Computed values

[mBEEF] Sn₂Si₆C₂Ge₅P in No. 1, pair in the close arrangement (remark: doubtful: it includes the strain energy of another functional's geometry): pair interaction energy E_int (negative values indicate attraction) = 0.141 eV
[hybrid DFT (HSE06)] Hg₂B₂₃P₁₀As₁₀Sb₅ in No. 1, pair in the close arrangement (remark: doubtful: it includes the strain energy of another functional's geometry): pair interaction energy E_int (negative values indicate attraction) = -2.107 eV
[vdW-DF2] Zn₂Cu₄Si₂TeSe₇ in No. 1, dopants far apart (remark: doubtful: it includes the strain energy of another functional's geometry): pair interaction energy E_int (negative values indicate attraction) = -0.047 eV
[DFT (r2SCAN)] Ga₉Ag₃Au₁₀In₂La₆ in No. 5, middle impurity pair (remark: doubtful): pair interaction energy E_int (negative values indicate attraction) = 0.132 eV
[PET-MAD-S 1.6 (machine-learned potential)] Zn₄Ge₄SiAs₇ in No. 1, pair in the close arrangement: pair interaction energy E_int (negative values indicate attraction) = 0.081 eV
[SOGGA] Nb10LiGa7 in Cm, close pair (remark: doubtful: it includes the strain energy of another functional's geometry): pair interaction energy E_int (negative values indicate attraction) = -0.970 eV
[DFT (PBEsol)] CdHf₅Si₄ in No. 1, pair in the close arrangement (remark: doubtful): pair interaction energy E_int (negative values indicate attraction) = 1.471 eV
[r2SCAN+D3(BJ)-ATM] Al₃Ga₆As₅TeSb₃ in No. 8, pair in the close arrangement (remark: doubtful: the cells may differ in a second way, such as a distortion that only some of them made, so their differences needn't come from the stated change): pair interaction energy E_int (negative values indicate attraction) = 0.233 eV
[r2SCAN+rVV10] Ga₉In₁₅Te₁₂As₂Se₁₀ in No. 8, pair in the close arrangement (remark: doubtful: the reference from which the result counts may be unsound): pair interaction energy E_int (negative values indicate attraction) = -0.128 eV
[PET-OMat-S (machine-learned potential)] AlSc₂Y₃PN₅ in No. 1, dopants far apart: pair interaction energy E_int (negative values indicate attraction) = 0.342 eV
[DFT (LDA)] Al₁₂Ga₉In₃Ge₂As₂₂ in No. 1, pair in the close arrangement (remark: doubtful: it includes the strain energy of another functional's geometry): pair interaction energy E_int (negative values indicate attraction) = -0.259 eV
[PET-OMat-S (machine-learned potential)] Au₄Ca₄ZrBa₇ in No. 42, pair in the close arrangement: pair interaction energy E_int (negative values indicate attraction) = -0.134 eV
[optB88-vdW] Zr₆Si₂O₁₅F in No. 8, dopants far apart (remark: doubtful: it includes the strain energy of another functional's geometry): pair interaction energy E_int (negative values indicate attraction) = -0.883 eV
[PET-OMat-S (machine-learned potential)] Ga₂Ag₂Mg₂Se₅I in No. 9, dopants far apart: pair interaction energy E_int (negative values indicate attraction) = 0.079 eV
[HSEsol] AgTi₇C₈ in No. 123, dopants far apart (remark: doubtful: it includes the strain energy of another functional's geometry): pair interaction energy E_int (negative values indicate attraction) = -0.337 eV
[r2SCAN+rVV10] GaPt₁₀Ir₂Mn₃ in No. 99, middle impurity pair (remark: doubtful: it includes the strain energy of another functional's geometry): pair interaction energy E_int (negative values indicate attraction) = 0.161 eV